At the r²SCAN level, cubic BaZrO<sub>3</sub> shows a magnetic moment of 0.0 μ_B/atom.
At the r²SCAN level, monoclinic Ca2 Pt1 Si2 in C2/m, No. 12 shows an average volume per atom of 21 Å³ per atom.
According to GGA-PBEsol, hexagonal Ag6 Al1 Zn1 in P-6m2, No. 187 (compare: mixture) has a volume calculated with the PBEsol functional of 16.07 Å³ per atom and an E<sub>form</sub> at the PBEsol level of -0.070 eV atom⁻¹.
According to r²SCAN, Pd2HfIn in Fm-3m has an E<sub>f</sub> of -0.7 eV atom⁻¹.
According to r2SCAN+rVV10, Rb2Na4Ni2O5 in Pnnm has an E<sub>f</sub> of -1.3 eV atom⁻¹.
At the HSE level, CdAsP in Pna21 shows a theoretical minimum direct band gap of 1.90 eV, a theoretical SOC-corrected band gap of 1.84 eV, a ρ of 4.76 g/cm^3 and a formation energy ΔE<sub>cp</sub> relative to the most competing phases of 24 meV per atom.
According to r2SCAN+rVV10, monoclinic Ge1 Rb2 S3 in C2/m, No. 12 has an E<sub>f</sub> of -1.1 eV atom⁻¹.
According to r²SCAN, tetragonal N1 Zr2 in P4<sub>2</sub>/mnm, No. 136 has an average volume per atom of 16 Å³ per atom.
At the r²SCAN level, tetragonal Au2 La4 O1 in I4/mmm, No. 139 shows an E<sub>f</sub> of -1.4 eV atom⁻¹.
At the r²SCAN level, cubic Tc2 W1 Zr1(331) surface in Fm-3m, No. 225 shows an electron work function of 4.0 eV.
At the HSE level, tetragonal In2 S1 Se2 in I4<sub>1</sub>md, No. 109 shows a theoretical minimum direct band gap of 2.33 eV.
At the HSE level, monoclinic Al3 In1 N4 in Cm, No. 8 shows a theoretical E<sub>gap</sub> of 3.5 eV.
According to diffusion Monte Carlo on cohesion (with LDA's fixed nodes), cubic Al6 Ca4 O13 in I-43m, No. 217 has a DMC cohesive energy of 6.16 eV atom⁻¹.
According to HSE, stannite CuZn<sub>2</sub>InS<sub>4</sub> in I-42m, No. 121 has a theoretical E<sub>gap</sub> of 2.0 eV.
According to r²SCAN, orthorhombic O6 Pb2 Sb1 Sc1 in Imm2, No. 44 has an E<sub>f</sub> of -2.1 eV atom⁻¹.
According to r2SCAN+rVV10, trigonal Ag1 Bi2 Pt1 in P-3m1, No. 164 has a ρ of 12.41 g/cm^3, a formation energy ΔE<sub>cp</sub> relative to the most competing phases of 67 meV per atom, a cohesive energy per atom of 3.74 eV atom⁻¹ and an electronic DOS g(E<sub>F</sub>) of 0.34 per eV per atom.
According to HSE, Ca4Bi2O in I4/mmm has a theoretical minimum direct band gap of 1.73 eV and a theoretical SOC-corrected band gap of 0.86 eV.
According to HSEsol, SrBiO3 in P21/c has a magnetic moment of 0.0 μ_B/atom.
At the r2SCAN+rVV10 level, monoclinic Cd1 Cu2 Ge1 Se3 Te1 in Cm, No. 8 shows a ρ of 5.84 g/cm^3, a formation energy ΔE<sub>cp</sub> relative to the most competing phases of 17 meV per atom and a cohesive energy per atom of 3.37 eV atom⁻¹.
At the HSE level, orthorhombic F8 Ga1 Na5 in Cmmm, No. 65 shows a theoretical E<sub>gap</sub> of 8.0 eV.
According to r²SCAN, monoclinic Cr3 Li1 O13 P3(101) surface in P2<sub>1</sub>/m, No. 11 has a surface energy of 0.9 J/m².
According to r²SCAN, monoclinic Nb2 O6 Sr1 in C2/c, No. 15 has a ρ of 5.28 g/cm^3, a formation energy ΔE<sub>cp</sub> relative to the most competing phases of 73 meV per atom and a cohesive energy per atom of 6.58 eV atom⁻¹. In experiments on Nb2 O6 Sr1 (monoclinic, P21/c), the density is 5.11 g/cm³ (298 K).
At the r²SCAN level, La2TcN3 in Immm (no spin) shows a ρ of 7.47 g/cm^3, a cohesive energy per atom of 5.91 eV atom⁻¹ and an electronic DOS g(E<sub>F</sub>) of 0.674 per eV per atom.
At the r²SCAN level, tetragonal Au1 Cu1 Sn1 in I4/mmm, No. 139 shows a magnetic moment of 0.0 μ_B/atom.
At the r²SCAN level, Zr3S4 in Amm2 shows an E<sub>f</sub> of -1.8 eV atom⁻¹.
According to r2SCAN+rVV10, tetragonal In1 Ni2 Y2 in P4/mbm, No. 127 has an average volume per atom of 20 Å³ per atom.
According to r²SCAN, the (2-1-13) surface of Co4InGe3 in R3 has a surface energy of 1.2 J/m².
At the r²SCAN level, monoclinic As1 Hf2 Ni1 in P2<sub>1</sub>/m, No. 11 shows a ρ of 11.95 g/cm^3, a formation energy ΔE<sub>cp</sub> relative to the most competing phases of -34 meV per atom, a cohesive energy per atom of 5.92 eV atom⁻¹ and an electronic DOS g(E<sub>F</sub>) of 0.54 per eV per atom.
At the r²SCAN level, Sr2Ta2O7 in Cmcm shows a magnetic moment of 0.0 μ_B/atom.
According to r²SCAN, rhombohedral Al2 O3 in R-3, No. 148 has an E<sub>f</sub> of -3.2 eV atom⁻¹. Experiment gives Al2 O3 (corundum (α), R-3c) a formation enthalpy of -399.09 kcal/mol (298 K).
According to r²SCAN, tetragonal Ca2 Cu6 P5 in I4/mmm, No. 139 has a magnetic moment of 0.0 μ_B/atom.
According to r²SCAN, monoclinic Ge1 O4 Sn1 in P2/c, No. 13 has a bulk modulus B<sub>0</sub> of 228 GPa.